Simulation summary

| crystal | system | functional | remark | result |
|---|---|---|---|---|
| gaseous GeF4(py) | name: tetrafluoro(pyridine)germanium | binary-encounter-Bethe (BEB) theory on Hartree-Fock orbitals with an ωB97M-V threshold | not checked against measurements | rate coefficient for ionization by electron impact (Maxwell–Boltzmann distribution, k_BT_e = 2 eV) 1.2e-16 m³/s; rate coefficient for ionization by electron impact (Maxwell–Boltzmann distribution, k_BT_e = 3 eV) 1.3e-15 m³/s; rate coefficient for ionization by electron impact (Maxwell–Boltzmann distribution, k_BT_e = 5 eV) 1.1e-14 m³/s; rate coefficient for ionization by electron impact (Maxwell–Boltzmann distribution, k_BT_e = 10 eV) 7.8e-14 m³/s |
| AlCl₃ adsorption on clean Ia-3 Y₂O₃(111) | coverage 0.52 per nm², reacted: split into AlCl2 (on O and Y) and Cl (on Y), 1 Al-Cl bond opened | rev-vdW-DF2//r²SCAN+rVV10 | not checked against measurements; counts from the monomer, though the vapour can be largely dimers; other products may be lower | reactive adsorption energy from the gas (negative if exothermic) -4.07 eV |
| β-phase Si₃N₄ (0001) surface with areal densities of 6.0 NH₂/nm² and 6.0 NH/nm² | band of the antisymmetric N-H stretch of weakly hydrogen-bonded NH2 bonded to Si (one mode per cell) at the reacting site after the step N-MoCl4* + NH3 → N-MoCl3(NH2)* + HCl (earlier: MoCl5 binds at N-H and loses Cl as HCl; one surface proton had also moved), computational cell 1.5 nm² in area | r²SCAN+rVV10 | such values missed their lab check in r2SCAN+rVV10; the product may have lower forms; rough for a hydrogen-bonded group | Morse-estimated fundamental ν01 3409 cm^-1 |
| neutral Cl atom interacting with a neutral Cs atom in vacuum | lowest electronic state obtained, classical binary collision, repulsive part of the potential only, energy in the centre-of-mass frame | scalar-relativistic Hartree-Fock | not checked against measurements | momentum-transport cross section for collisions at 100 eV 5.10 Å²; momentum-transport cross section for collisions at 300 eV 2.96 Å²; momentum-transport cross section for collisions at 1000 eV 1.43 Å²; momentum-transport cross section for collisions at 3000 eV 0.683 Å² |
| perovskite CaTiO3 with 1 Al for Ti and 1 interstitial H in 8 formula units | lowest arrangement found, stress-free, space group P1, pseudocubic axes a ≤ b ≤ c | r²SCAN+rVV10 | this method missed its lab check; the cell is polar, so this may be a frozen ferroelectric's response | frequency of the soft mode polarized along a 95 cm^-1; wavenumber of the soft transverse optical phonon polarised along b 77 cm^-1; soft-mode frequency (E ∥ c) 77 cm^-1; soft-mode fraction of the ionic dielectric constant along a 0.09; soft-mode dielectric strength normalised to the sum over all polar phonons (E ∥ b) 0.36; soft-mode share of the c-axis lattice permittivity 0.21 |
| wurtzite AlN | Mn interstitial, defects of charge +1 at 1 × 10²⁰ cm⁻³, no scattering by free electrons or holes | PBEsol (partly with r²SCAN force constants) + T-matrix and Boltzmann transport | the same calculation in r2SCAN missed its lab check on dopants that give free carriers; the defect's scattering is probably a little low | average inverse relaxation time for phonon-defect scattering at 2 THz 0.78 ns⁻¹; average inverse relaxation time for phonon-defect scattering at 3 THz 4.1 ns⁻¹; average inverse relaxation time for phonon-defect scattering at 4 THz 13 ns⁻¹; average inverse relaxation time for phonon-defect scattering at 6 THz 57 ns⁻¹; average inverse relaxation time for phonon-defect scattering at 8 THz 97 ns⁻¹; average inverse relaxation time for phonon-defect scattering at 12 THz 120 ns⁻¹ |
| IrH(CO)₃···AlH₂Cl product complex formed by gas-phase ligand exchange between IrCl(CO)₃ and AlH₃ | spin multiplicity 1 | PBE0-D3(BJ)//ωB97X-D3(BJ) | not checked against measurements | relative enthalpy at 298 K (vs. separated reactants) -232.4 kJ mol⁻¹ |
| stack of MoS2, WS2 and WS2 (bottom to top) in AbA CaC BcB stacking | stacking notation starts at the bottom, capitals mark anions, common in-plane lattice imposed on the layers | DFT (LDA) | not checked against measurements | VBM energy with the top-side vacuum level set to zero -5.282 eV; CBM vs. vacuum (top surface) -4.226 eV |